First-principles data

Within HSE06, a Sc atom occupying a Nb lattice site (Sc_{Nb}) in B-niobia is found to have a Sc dopant offset from the lattice site at q = 0 of 0.13 Å.